First-principles data

At the G0W0@ωB97X-D3(BJ)//ωB97X-D3(BJ) level, gaseous Bi(OH)2 (name: dihydroxobismuth) (remark: not checked against measurements) shows a binding energy of occupied level 7 counted down from the HOMO, degenerate levels counted once of 14.7 eV, a binding energy of occupied level 8 counted down from the HOMO, degenerate levels counted once of 16.1 eV, a binding energy of occupied level 9 counted down from the HOMO, degenerate levels counted once of 18.8 eV, a binding energy of occupied level 10 counted down from the HOMO, degenerate levels counted once of 19.6 eV and a binding energy of occupied level 11 counted down from the HOMO, degenerate levels counted once of 29.9 eV.

According to r²SCAN, ZnTe (F-43m) with Br on 6.25% of the Te sites (1.1×10²¹ cm⁻³) (periodic array of neutral dopants, at the undoped r2SCAN+rVV10 lattice, no spin-orbit coupling) (remark: not checked against measurements; the band is ill-defined at some k-points; the mass is rough, as the band is strongly mixed) has a band velocity at the Fermi surface normalized to the undoped band's (corrected for the dopant array's band folding) of 0.90.

At the rev-vdW-DF2 level, an ordered monolayer of the carboxylic acid C7HF5O2 (R-COOH → RCOO* + ½ H2, R = pentafluorophenyl) on (110) face of bare tantalum (grafting density 3.26 molecules/nm², 2 per simulation cell) (remark: not checked against measurements; a carboxylate has bent over, and binds through its carbon too) shows a grafting energy per molecule from the vapour onto the ungrafted surface (favourable when negative) of -4.06 eV and an area-normalised energy of reaction between the uncoated substrate and the vapour (negative when exothermic) of -13.2 eV/nm².

According to rev-vdW-DF2, the reaction Ru(cymene)(tmm)* → Ru(cyclo[C(C(CH3)2)CHCHC(CH3)CHCH])(tmm)* + H* on Ru(0001) precovered with 3.8 NH per nm² (1.59 nm² cell, cymene: p-cymene, tmm: trimethylenemethane) has a C-H bond length in the transition state (breaking bond) of 1.45 Å, a magnitude of the TS imaginary frequency with the slab atoms held fixed of 815 cm-1, a net QTAIM charge on the adsorbate in the transition state of -0.29 e and a ZPE(TS) − ZPE(reactant state) of -0.14 eV.

According to RPBE//r²SCAN+rVV10, the etch step (*Ge)(*Si)GeF2 + F2(g) → (*Ge)GeF3 + *SiF (F2 breaking the Ge-Si back bond; once the site has reacted with 1 F2) on Si0.5Ge0.5(100)(2×1) with two F per dimer (one on each atom) (Ge site (starting bonds F 1.72, F 1.78, Si 2.40, Ge 2.43 Å) whose 2.40 Å bond is broken, cell area 1.22 nm²) (remark: not checked against measurements; a ligand bridges two atoms, which the equation doesn't show; one random arrangement of the alloy; other bonds change too) has a reaction energy ΔEr (product relative to isolated reactants) of -4.94 eV.

At the ωB97X-D3(BJ) level, the transition state for the gas-phase protolysis reaction RuCl3F + HF → RuCl2F2 + HCl (on the singlet potential energy surface) (remark: spin-contaminated) shows an interatomic distance R(Ru-Cl) of the cleaving bond of 2.46 Å, a Ru-Cl Mayer bond order (breaking bond) of 0.58, an interatomic distance R(H-F) of the cleaving bond of 1.25 Å, a H-F Mayer bond order (breaking bond) of 0.33, a Ru···F separation in the nascent bond of 2.00 Å and a Mayer bond index for the forming Ru-F bond of 0.50.

According to DD-RSH-CAM, the point defect W_B in Al7BN8 [Cm, no. 8] (alloy with an ordered atomic arrangement) has an emission bandwidth at room temperature for electron capture by a center of charge +2 of 0.69 eV.

According to RPBE//rev-vdW-DF2, the SiH3 adsorbate on Mo(110) precovered with acetylacetonate (acac) at an areal density of 2.3 nm⁻² (1.75 nm² cell, acac: acetylacetonate) (remark: the same calculation in rev-vdW-DF2 missed its lab check on clean surfaces; the layer has a lower arrangement that the search missed; the clean surface's cell may differ in width) has an adsorption energy penalty vs. the clean surface (positive = weaker binding) of 0.53 eV.